With DFT (PBE), we obtain for Li2PdIn [F-43m] (+2.25% uniaxial strain along [111]) a D(E) averaged from about 0.2 eV below to about 0.2 eV above E_F of 0.371 states/eV per atom and a mean Fermi speed of 8.839 10⁵ m/s.